Simulation summary

1. Ge2SiN4 (Cc, #9), -3% uniaxial strain along [010]: r2SCAN+D3(BJ)-ATM orientationally averaged electronic relative permittivity εr,∞ 4.940, directionally averaged long-wavelength refractive index 2.223